With r²SCAN, we obtain for trigonal Ba$_8$PtHf$_7$O$_{24}$ [No. 164] a formation enthalpy of -3.39 eV atom⁻¹.
Calculations on cubic NaMg$_3$NbAs$_4$ [No. 215] with r²SCAN yield a formation enthalpy of -0.65 eV atom⁻¹.
Calculations on rhombohedral Li$_2$BaTb$_2$Sc$_2$Te$_6$ [No. 166] with r²SCAN yield a formation enthalpy of -1.44 eV atom⁻¹.
Calculations on CuCo3O4 [I4/mcm] with r2SCAN+U yield a formation enthalpy of -1.10 eV atom⁻¹.
With r2SCANh, we obtain for orthorhombic PbZrO$_3$ (PZO) [No. 38] a formation enthalpy of -2.71 eV atom⁻¹.
Calculations on SrCo2Al9 [P6/mmm] with r²SCAN yield a formation enthalpy of -0.40 eV atom⁻¹.
With HSEsol, we obtain for monoclinic ordered Cd$_{0.5}$Zn$_{0.5}$S$_2$ [No. 14] a formation enthalpy of -0.48 eV atom⁻¹.
Calculations on tetragonal Cu$_2$GaBSe$_4$ [No. 82] with r²SCAN yield a formation enthalpy of -0.37 eV atom⁻¹.